DFT results

We ran r2SCAN meta-GGA on Nb4CoGa (P4/mcc) and found that its unscreened free-electron (Drude) plasma energy is 2.57 eV, its minimum unscreened ħω_p over polarizations is 2.51 eV, its energy of the lowest-lying plasmon is 19.25 eV, its localized surface plasmon resonance quality factor −ε1/ε2 at 633 nm is 0.02, its solar absorptance of an opaque sample is 40 % and its T_lum (film thickness 10 nm) is 17 %.
We ran r2SCAN meta-GGA on WRu3Si2 (P4/mmm) and found that its N(EF) with SOC is 0.35 per eV per atom and its cohesive energy with SOC is 6.33 eV per atom.
We ran r²SCAN+rVV10 on C14H8CuN6O2 (P-1) and found that its effective hole mass 3° away from the [1−10] direction is 2.6 m_0 and its effective hole mass 25° away from the [110] direction is 35 m_0.
We ran r2SCAN meta-GGA on MnAu6Ga2 (C2/c) and found that its unsigned on-site spin magnetic moment (Mn, w/ SOC) is 4.22 μB and its net spin moment with SOC is 4.33 μB per formula unit.